r2SCAN+U gives MnAl2O5 (C2/m) a computed smallest valence-to-conduction band separation at the same k-point of 2.31 eV. r2SCAN meta-GGA predicts that Ba2TbVO6 (Fm-3m) has an E_form of -3.2 eV per atom. r2SCAN meta-GGA predicts that B2 KCl has a total magnetic moment per atom of 0.0 μ_B/atom. PBE against the same mixture predicts that Au4BrCl3 (Pmm2) (compare: mixture) has a PBE decomposition energy Ed (compound minus competing-phase mixture) of 5 meV per atom.